First-principles data

GaMe3 adsorbed on fluorinated anatase TiO2(001), with 4.7 terminal F per nm², associative (non-dissociative) adsorption at 0.78 nm⁻² by r²SCAN+rVV10 (remark: not checked against measurements; the real surface's reconstruction is left out) -> electronic adsorption energy ΔE_ads, exothermic negative -0.91 eV
ZrCl₄ on vicinal-silanol-terminated α-quartz SiO₂(101̄0) (7.6 silanols per nm²), associative (non-dissociative) adsorption at 0.76 nm⁻² by r²SCAN+rVV10 (remark: this method missed its lab check) -> electronic adsorption energy ΔE_ads, exothermic negative -1.02 eV
Ru(Me-amd)2(CO)2 adsorbed on Ru(0001) precovered with 5.0 O per nm², 1.59 nm² cell, Me-amd: N,N'-dimethylacetamidinate by RPBE//rev-vdW-DF2 (remark: the same calculation in rev-vdW-DF2 missed its lab check on clean surfaces) -> adsorbate binding energy (negative = attractive) 0.35 eV, ΔE_ads relative to the clean surface (positive = weaker adsorption) 1.13 eV
NF3 adsorbed on Si(111), with one Cl on each top Si atom, coverage 0.87 per nm², intact by r²SCAN+rVV10 (remark: not checked against measurements) -> electronic adsorption energy ΔE_ads, exothermic negative -0.15 eV
IrCl3 adsorbed on Si-terminated IrSi(011) (axes b < a < c) precovered with 3.8 N(CH3)2 per nm², 1.57 nm² cell by RPBE//rev-vdW-DF2 (remark: the same calculation in rev-vdW-DF2 missed its lab check on clean surfaces; the layer rearranges into a higher form than its reference, and a lower one may exist; an adsorbed state may be short-lived; it may split as it lands) -> adsorbate binding energy (negative = attractive) -2.05 eV
ClF₃ adsorbate on a substrate-free WS₂ monolayer, associative (non-dissociative) adsorption at 0.72 nm⁻² by RPBE-D3//r²SCAN+rVV10 (remark: not checked against measurements) -> electronic adsorption energy ΔE_ads, exothermic negative -0.34 eV
Al(CH₃)₃ adsorbate on Rh(111) precovered with acetylacetonate (acac) at an areal density of 1.3 nm⁻², 1.57 nm² cell, acac: acetylacetonate by rev-vdW-DF2 (remark: this method missed its lab check on clean surfaces) -> adsorbate binding energy (negative = attractive) -2.16 eV
CO adsorbed on fluorinated monoclinic ZrO₂(001) with 7.5 bridging F per nm², associative (non-dissociative) adsorption at 0.93 nm⁻² by HSE06-D3//r²SCAN+rVV10 (remark: not checked against measurements) -> electronic adsorption energy ΔE_ads, exothermic negative -0.54 eV